Calculated properties

compound & symmetry & case & theory & remark & result \\
\hline
polar orthorhombic (Pca21) Hf0.5Zr0.5O2 with Lu on 6.25% of the cation sites and compensating vacancies on 1.56% of the O sites & - & (111) film at +2% biaxial strain, one quasi-random Hf15Zr15Lu2O63 cell, single domain, axis 1 the long one and 3 along the polarization as counted from fluorite & r2SCAN+rVV10 & not checked against measurements & elastic stiffness constant C44 79 GPa; elastic stiffness constant C55 61 GPa; elastic stiffness constant C66 101 GPa \\
O on N's site in a stack of amorphous HfO2 between TiN(001) electrodes & - & topmost electrode plane facing the oxide at interface 1, 5 Ti ligands, Ns = 8.6×10¹³ cm⁻² & hybrid DFT (HSE06) & one site in one model; only its sign was checked against measurements & ΔΦe, positive for increasing effective work function -0.04 eV \\
clean α-Al2O3(0001) & - & surface Al atom (bonded to 5 O; 0.7 Å below the adsorbate-free surface's top heavy atom) beside reacted GaMe3 (split into CH3Ga (on O) and 2 × CH3 (on Al)), coverage = 0.73/nm2 & PBEsol ΔSCF on r2SCAN+rVV10 geometries & its lab check passed, but had no case like this; other products may be lower & Al 2p3/2 binding energy shift relative to the substrate peak -0.04 eV \\
Br atom elimination from CFClBrI upon gas-phase electron capture to leave the CFClI⁻ anion & - & - & B2GP-PLYP-D3(BJ)//ωB97X-D3(BJ) & not checked against measurements & thermochemical reaction threshold ΔE(0 K) 0.21 eV \\
a-Si3N4 surface bearing 4.3 NH2 groups and 4.3 NH groups per nm² & - & reaction [C2H3O2]* + MoCl5 → Cl* + [C2H3O2]MoCl4 at a full inhibitor layer of acetic acid (bound by AcOH + NH2* → C2H3O2* + NH3; 4.3 per nm²), less one molecule per cell,, in-plane cell area 1.16 nm² & optB88-vdW//r2SCAN+rVV10 & not checked against measurements; its edge-sharing tetrahedra may be unusually reactive; one patch of a glass that a learned potential made; the slab has a lower form & apparent activation energy relative to the separated reactants 0.71 eV; transition-state energy relative to the adsorbed state 2.11 eV; overall energy change of reaction from isolated reactants to isolated products -0.05 eV \\
tantalum adatom on nickel (111) & - & - & transition-state theory on RPBE & the same calculation in r2SCAN+rVV10 missed its lab check on barriers & adatom hop rate per path along the easy diffusion direction at 25 °C 4e+10 s⁻¹; adatom hop rate per path along the easy diffusion direction at 100 °C 9e+10 s⁻¹ \\
Sc(CH3CH(CH2)CH3)Br2 adsorbed on Al/Sc-terminated Al3Sc(111) & - & - & rev-vdW-DF2 & - & net QTAIM charge on the adsorbate -0.48 e; adsorption-induced work function shift Δφ for a surface area of 1.16 nm² per adsorbate -0.18 eV; wavenumber of the stiffest harmonic adsorbate mode 3012 1/cm \\
zinc-blende GeSi & F-43m & S on Ge's site & r2SCAN with HSE06 band edges & - & 0–0 transition energy for hole capture starting from charge state 0 0.74 eV; relaxation energy E_rel (hole capture, initial charge 0) 0.08 eV; emission FWHM at 300 K for hole capture in charge state 0 0.15 eV \\
polar orthorhombic (Pca21) Hf0.5Zr0.5O2 with Ce on 12.5% of the cation sites & - & (001) film, in-plane biaxial strain +2%, a single quasi-random Hf14Zr14Ce4O64 configuration & DFT (r2SCAN) & not checked against measurements & direction-averaged clamped-strain static permittivity 29.5; low-frequency dielectric constant along the growth direction at constant strain 31.4; direction-averaged optical permittivity 5.14; static relative permittivity εr along the long axis a at constant strain 23.7; static relative permittivity εr along the b axis at constant strain 33.5; static dielectric constant along the polar c axis at fixed strain 31.4 \\
gaseous Ru(MeCp)(dmpd) & - & name: (2,4-dimethylpentadienyl)(methylcyclopentadienyl)ruthenium & binary-encounter-Bethe (BEB) theory on Hartree-Fock orbitals with an ωB97M-V threshold & not checked against measurements; Hartree-Fock's electronic state may differ from DFT's & maximum total electron ionization cross section σ_max 36.0 Å²; electron kinetic energy at the ionisation cross-section peak (E_peak) 74 eV \\
interstitial H in amorphous Ga-Zn oxide (Ga:Zn = 1:5) & - & charge -1, with H bonded to Zn at 1.61 Å, Zn at 1.71 Å, and 2.49 Å from the nearest O & DFT (r2SCAN) & a learned potential made the glass; this method's wavenumbers just missed their lab check & frequency of the highest harmonic H mode 1819 1/cm; net atomic charge of H from Bader analysis -0.44 e \\
CuH adsorbed on the Al-terminated θ-CuAl2(001) surface & - & - & rev-vdW-DF2 & - & d_min(Cu_ads-Cu_surf) 2.42 Å; shortest Cu-Al distance (adsorbate Cu, surface Al) 2.46 Å; shortest H-Al distance (adsorbate H, surface Al) 1.80 Å; copper–hydrogen bond length in the adsorbate 1.65 Å \\
Al(CH3CH(CH2)CH3)3 adsorbed on Al/Ni-terminated NiAl(110) precovered with 3.0 (Cp) per nm² & - & 1.64 nm² cell & RPBE//rev-vdW-DF2 & the same calculation in rev-vdW-DF2 missed its lab check on clean surfaces; it may split as it lands & chemisorption or physisorption energy (negative if bound) 0.47 eV \\
antiparallel (AP) bilayer with PtSe2 above HfS2 in the sliding transition from initial AbC AcB to final AbC BaC stacking & - & anion positions in capital letters, lowest plane first, strained to remove the lattice mismatch & DFT (LDA) & not checked against measurements; the LDA lacks long-range dispersion & interlayer binding energy (in AbC AcB stacking) 12.10 meV/Å² \\
a free-standing (011) film of 7 cation layers cut from monoclinic (P21/c) ZrO2 & - & bare & one-shot HSE06 on r2SCAN+rVV10 orbitals and geometries & this method missed its lab check; the k-mesh can miss a band edge & ionisation potential from the bulk valence band maximum at the higher-vacuum-level face 7.41 eV; E_vac − E_VBM(bulk) on the side with the lower vacuum level 7.02 eV \\
RhF3/RhSi(011) (MnP-type, Si-terminated, axes b < a < c) & - & - & rev-vdW-DF2 & this method missed its lab check & chemisorption or physisorption energy (negative if bound) -5.20 eV; formation energy relative to Rh(s), HF(g) and H2(g) -0.37 eV \\
ZrO2 (polar orthorhombic Pca2₁) doped with Mg on 3.12% of the cation sublattice and charge-balanced by vacancies on 1.56% of O sites & - & (001)-oriented film at 0% epitaxial strain, biaxial, one Zr31MgO63 special quasirandom structure, uniform switching through the Pbcm phase, oxygen ions passing through the cation planes & r2SCAN+rVV10 & - & mean anion travel with respect to the cation sublattice 0.706 Å; path-averaged Z* per anion -1.99 e \\
fcc copper(111) electrodes sandwiching roughly 10 Å of melt-quenched W2C & - & minimum-energy sample among 3 small ones, layers listed bottom up, close-packed directions aligned, leads in twin orientation & DFT (r2SCAN) & this method missed its lab check; a learned potential made the glass & unrelaxed work of separation at the weakest rigid cut 3.12 J m⁻²; relaxed W_sep, weakest rigid-cut plane 2.85 J m⁻²; unrelaxed work of separation of the lower Cu/W2C interface 3.24 J m⁻²; rigid W_sep between the W2C and the upper Cu 3.34 J m⁻² \\
a-SiO2 with a surface OH coverage of 4.1 per nm² & - & dimethylbis(methylcyclopentadienyl)hafnium adsorbed, in-plane cell area 1.45 nm² & r2SCAN+rVV10 & not checked against measurements; one patch of a glass that a learned potential made; the slab has a lower form & molecular E_ads, negative for exothermic adsorption -1.05 eV \\
Ti-site co-substituted BaTiO3 perovskite (1 Y + 1 Ta, 8-f.u. cell) & - & most stable configuration found, cell and ions fully relaxed, Cm symmetry & DFT (PBEsol) & not checked against measurements & lowest zone-center optical phonon frequency of the 40-atom cell without LO-TO splitting 79 1/cm; frequency of the hardest optical Γ mode in the 40-atom cell with no LO-TO correction 835 1/cm \\
niobium disilicide & #180 & free-standing [0001] nanowire (d = 0.65 nm), 15-atom Nb5Si10 repeat unit & DFT (r2SCAN) & not checked against measurements; partly reconstructed from the ideal cut & formation energy per atom relative to the parent bulk crystal at 0 K 1.092 eV per atom; excess energy per unit nominal surface area at 0 K 1.95 J m⁻² \\
gas-phase reaction Ru(C2H5)Cp(CO)2 + SiH(OSiH3)3 → RuHCp(CO)2 + Si(OSiH3)3(CH2CH3) & - & second reactant: a molecular model of a hydride; surface modeled: silica & ωB97X-D3(BJ) & - & bond length r(Ru–C) (reactant 1, reacting bond) 2.13 Å; MBO of the reacting Ru–C bond in reactant 1 0.91; Ru Hirshfeld charge (first reactant) 0.33 e; r(Si-H) for the reacting bond of reactant 2 1.47 Å; MBO of the reacting Si–H bond in reactant 2 0.97; Hirshfeld partial charge on Si at the reaction site of the second reactant 0.56 e \\
gaseous TaF4(SMe) & - & name: tetrafluoro(methanethiolato)tantalum & binary-encounter-Bethe (BEB) theory on Hartree-Fock orbitals with an ωB97M-V threshold & not checked against measurements; Hartree-Fock's electronic state may differ from DFT's & kiz (Maxwellian, Te = 2 eV) 1.7e-16 m³/s; kiz (Maxwellian, Te = 3 eV) 1.5e-15 m³/s; kiz (Maxwellian, Te = 5 eV) 1.1e-14 m³/s; kiz (Maxwellian, Te = 10 eV) 6.6e-14 m³/s \\
aqueous cleavage of the Si-O bond of Si(OSi(OH)3)(OH)2-OSi(OH)3 (a cluster model of SiO2) by HF & - & 3 additional explicit water molecules, 1 M etchant, associative mechanism & LC-ωPBE-D3(BJ)/SMD//B3LYP-D4 & this method missed its lab check & G(reactant complex) − G(separated reactants) at 25 °C 7.3 kJ/mol; ΔG of TS1 for Si-F bond formation at 25 °C with respect to the separate reactants 53.9 kJ/mol; Gibbs energy change from the separated reactants to the first intermediate (adduct) at 25 °C 36.9 kJ/mol; ΔG‡(TS2, H transfer) measured from the separated reactants at 25 °C 37.1 kJ/mol; Gibbs free energy of the second intermediate (adduct) relative to the separated reactants at 25 °C 36.3 kJ/mol; Gibbs energy ΔG of the Si–O bond-breaking transition state TS3 at 25 °C referenced to infinitely separated reactants 39.9 kJ/mol \\
layered hexagonal (held flat) AlN with Lu on 8.33% of the cation sites & - & clamped to the wurtzite phase's (0001) plane at +3% biaxial strain, one quasi-random Al44Lu4N48 cell & DFT (PBEsol) & not checked against measurements & cell parameter a 3.260 Å; c-axis length 4.325 Å \\
bare Mo(110) & - & reaction Hf(NMe2)4 → C8H23HfN4* + H* (by C-H scission; Hf(NMe2)4 = tetrakis(dimethylamido)hafnium) at a full inhibitor layer of acetic acid (bound by AcOH → C2H3O* + O* + ½ H2; 3.9 per nm²), 1.54 nm² cell, gas at 10 Pa & transition-state theory on rev-vdW-DF2//r2SCAN+rVV10 & not checked against measurements; a product has no bond to the surface, and might desorb; assumes that the H is carried off; with estimated vibrations & common logarithm of the net per-site reaction rate in s⁻¹ at 150 °C, competition from other reactions ignored -8.1; common logarithm of the net per-site reaction rate in s⁻¹ at 250 °C, competition from other reactions ignored -7.7; common logarithm of the net per-site reaction rate in s⁻¹ at 350 °C, competition from other reactions ignored -7.4 \\
gas-phase reaction Ti(OtBu)4 + H2 → TiH(OtBu)3 + tBuOH & - & - & r2SCAN-D4//PBE0-D3(BJ) & not checked against measurements; the saddle lies below the separated products & enthalpy of activation at 298 K (one step, relative to separated reactants) 141.6 kJ/mol \\
O-precovered Ru(0001) (0.25 ML, hcp sites, 2×2) & - & N atom (bonded to 2 H and N; donating an H bond to O) of intact adsorbed N2H4, coverage = 0.99/nm2 & PBEsol ΔSCF on r2SCAN+rVV10 geometries & - & N 1s core-level binding energy (CLBE, Fermi-level reference, aligned to one measured peak) 399.33 eV \\
aqueous cleavage of the Si-O bond of Si(OH)2-O in the ring Si(OH)2O(SiH2O)3 (a cluster model of SiO2) by acid hydrolysis with H3O⁺ & - & 3 additional explicit water molecules, 1 M etchant, associative mechanism & ωB97M-V/SMD//B3LYP-D4 & this method missed its lab check; the change with temperature is unreliable; probably too high, as the hydronium must stay beside the bond & activation free energy at 80 °C (largest rise from the reactants or any earlier minimum) 101.1 kJ/mol; common logarithm of the transition-state theory (TST) rate per bond per second in 1 molar etchant at 80 °C -2.1; activation free energy at 160 °C (largest rise from the reactants or any earlier minimum) 118.5 kJ/mol; common logarithm of the transition-state theory (TST) rate per bond per second in 1 molar etchant at 160 °C -1.3 \\
tetragonal (P42/nmc) Hf0.5Zr0.5O2 with Mn on 6.25% of the cation sites and compensating vacancies on 3.12% of the O sites & - & stress-free, one quasi-random Hf15Zr15Mn2O62 cell & r2SCAN+rVV10 & not checked against measurements & pseudocubic lattice parameter, shortest axis 5.071 Å; middle pseudocubic lattice parameter 5.073 Å; length of the longest pseudocubic cell edge 5.157 Å \\
diamond cubic Si & Fd-3m & Pd on Si's site, net spin 0 μB at charge 0 and 1 μB at charge -1 & DD-r2SCAN & the spin is unsure; other motions may carry the capture; the carrier changes its orbital on the way; such barriers missed their lab check, and real ones can be far lower & Marcus barrier for hole capture in charge state -1 0.89 eV \\
splitting of SiH2CH3* into co-products CH3* and SiH2* on the (110) face of tungsten & - & - & harmonic transition-state theory on optB88-vdW//rev-vdW-DF2 & the same calculation in rev-vdW-DF2 missed its lab check on barriers & log₁₀ of the forward rate constant kf (s⁻¹) at 200 °C 1.8; log₁₀ of the forward rate constant kf (s⁻¹) at 300 °C 3.7; log₁₀ of the forward rate constant kf (s⁻¹) at 400 °C 5.0; base-10 logarithm of the per-site reverse rate constant in s⁻¹ at 300 °C and unit coverages 3.7 \\